First-principles data

Within PET-OMAD-S (machine-learned potential), MgSnTe2 (R-3m) (P = 1.5 GPa) is found to have a lowest optical phonon at the zone centre (negative if imaginary) of 51.24 cm⁻¹.

Pb3Sn2SeTe4 (R-3m) (+0.8% (11-20) biaxial strain) was studied in PET-OMat-S (machine-learned potential), where its lowest optical phonon at the zone centre (negative if imaginary) equals -28.76 cm⁻¹.

Within HSE06 hybrid DFT, Ca2InIO6 (R3) is found to have a lowest optical phonon at the zone centre (negative if imaginary) of 87.99 cm⁻¹.

Within DFT (PBEsol), cubic HfV2 (Fd-3m) (on the lattice of TaV2) is found to have a lowest optical phonon at the zone centre (negative if imaginary) of 124.4 cm⁻¹.

SrPdIn (P-6m2) was studied in DFT (PBEsol), where its lowest optical phonon at the zone centre (negative if imaginary) equals 68.43 cm⁻¹.

AuInTe4 (C2/m) (-3% (001) biaxial strain) was studied in DFT (PBEsol), where its lowest optical phonon at the zone centre (negative if imaginary) equals 34.52 cm⁻¹.

Within PET-MAD-S 1.6 (machine-learned potential), RbAlF4 (P4/mmm) is found to have a lowest optical phonon at the zone centre (negative if imaginary) of 84.81 cm⁻¹.

CuAgAl2Se2Te2 (P1) was studied in r2SCAN meta-GGA, where its lowest optical phonon at the zone centre (negative if imaginary) equals 44.58 cm⁻¹.

Within r²SCAN+D3(BJ)-ATM, ScNbO4 (C2/m) is found to have a lowest optical phonon at the zone centre (negative if imaginary) of 84.56 cm⁻¹, a mean electronic relative permittivity of 4.289 and a long-wavelength refractive index (mean over directions) of 2.071.

LaLiBi2 (P4/nmm) was studied in DFT (PBEsol), where its lowest optical phonon at the zone centre (negative if imaginary) equals 45.28 cm⁻¹.

Within r2SCAN meta-GGA, BaHfP2O8 (P-3m1) is found to have a lowest optical phonon at the zone centre (negative if imaginary) of -65.02 cm⁻¹, a mean electronic relative permittivity of 2.853, a long-wavelength refractive index (mean over directions) of 1.689 and a birefringence (extraordinary less ordinary index) of 0.001.

SnPb5Se6 (P-31m) was studied in GFN1-xTB (tight binding), where its lowest optical phonon at the zone centre (negative if imaginary) equals -31.04 cm⁻¹.

In3Ga2P4As (Imm2) was studied in r2SCAN meta-GGA, where its lowest optical phonon at the zone centre (negative if imaginary) equals 52.76 cm⁻¹.

Within DFT (PBEsol), Nb2Pd (I4/mcm) ((001) in-plane biaxial strain of -2.4%, no out-of-plane cell relaxation) is found to have a lowest optical phonon at the zone centre (negative if imaginary) of 89.51 cm⁻¹.

Within r2SCAN meta-GGA, Ga2Al3As5 (Cm) (P = 4 GPa) is found to have a lowest optical phonon at the zone centre (negative if imaginary) of 73.61 cm⁻¹.

Within r2SCAN meta-GGA, MoSbAs (C2/m) is found to have a lowest optical phonon at the zone centre (negative if imaginary) of 103.4 cm⁻¹.

Within rVV10, ZrSHCl (R3m) is found to have a lowest optical phonon at the zone centre (negative if imaginary) of 176.2 cm⁻¹.

Zr8Pt2AgAu (I4/mmm) (-2.4% (100) biaxial strain) was studied in r2SCAN meta-GGA, where its lowest optical phonon at the zone centre (negative if imaginary) equals 28.06 cm⁻¹.

MoAl (P4/mmm) was studied in AM05, where its lowest optical phonon at the zone centre (negative if imaginary) equals 206.5 cm⁻¹.

TaRu2Pt (I-4m2) was studied in MACE-MPA-0 (machine-learned potential), where its lowest optical phonon at the zone centre (negative if imaginary) equals 98.12 cm⁻¹.

Within DFT (PBEsol), HfSiO4 (I41/amd) (+1% (001) biaxial strain) is found to have a lowest optical phonon at the zone centre (negative if imaginary) of 146.0 cm⁻¹, a mean electronic relative permittivity of 3.989, a long-wavelength refractive index (mean over directions) of 1.997 and a birefringence (extraordinary less ordinary index) of 0.065. In experiments on unstrained HfSiO4 (phase not stated), the electronic permittivity is 3.8.

Within DFT-LDA, K2Ag2TiS4 (C222) is found to have a lowest optical phonon at the zone centre (negative if imaginary) of 37.51 cm⁻¹.

B2Al3N3P2 (R3m) was studied in PET-OMAD-S (machine-learned potential), where its lowest optical phonon at the zone centre (negative if imaginary) equals 32.47 cm⁻¹.

In2AlGaN2Sb2 (Pm) was studied in DFT (PBEsol), where its lowest optical phonon at the zone centre (negative if imaginary) equals 34.38 cm⁻¹.

CsRb2K2H5 (C2/m) was studied in r2SCAN meta-GGA, where its lowest optical phonon at the zone centre (negative if imaginary) equals 45.37 cm⁻¹.

Within PET-OMat-S+D3(BJ) (machine-learned potential), CuAu-I ordered InGaAs2 (P-4m2) (uniaxially strained by +1% along [001]) is found to have a lowest optical phonon at the zone centre (negative if imaginary) of 49.21 cm⁻¹, a mean lattice thermal conductivity at 300 K of 16.52 W/(m K), a lattice thermal conductivity across the c axis at 300 K of 16.78 W/(m K), a lattice thermal conductivity along the c axis at 300 K of 15.99 W/(m K) and a mean lattice thermal conductivity at 300 K with a single isotope of each element of 16.59 W/(m K). Measurements on unstrained In0.5Ga0.5As (alloy, F-43m) find a thermal conductivity of 0.05 W/(cm K) (polycrystal, lattice part, minimum of the alloy series).

Within HSE06+D3, HfPtS4 (P-3m1) (+2% biaxial strain in the (0001) plane) is found to have a lowest optical phonon at the zone centre (negative if imaginary) of 22.56 cm⁻¹.

Within PET-OMAD-S (machine-learned potential), Cu2ZnSiSe2Te2 (Fmm2) (uniaxially strained by -1% along [001]) is found to have a lowest optical phonon at the zone centre (negative if imaginary) of 52.39 cm⁻¹.

Mg4Au3Ga (P4/mmm) was studied in DFT (PBEsol), where its lowest optical phonon at the zone centre (negative if imaginary) equals 46.31 cm⁻¹.

VMo2 (I4/mmm) was studied in HSE06 hybrid DFT, where its lowest optical phonon at the zone centre (negative if imaginary) equals 204.9 cm⁻¹.

Within r2SCAN meta-GGA, RbK3Se2 (P-4m2) is found to have a lowest optical phonon at the zone centre (negative if imaginary) of 64.71 cm⁻¹, a mean lattice thermal conductivity at 300 K of 1.656 W/(m K), a lattice thermal conductivity across the c axis at 300 K of 1.761 W/(m K), a lattice thermal conductivity along the c axis at 300 K of 1.446 W/(m K) and a mean lattice thermal conductivity at 300 K with a single isotope of each element of 1.665 W/(m K).

Within DFT (PBEsol), CaC2-III is found to have a lowest optical phonon at the zone centre (negative if imaginary) of 92.72 cm⁻¹, a mean electronic relative permittivity of 4.088 and a long-wavelength refractive index (mean over directions) of 2.022. As measured, CaC2 (tetragonal, I4/mmm) has a refractive index of 1.75 (at 589 nm, single value).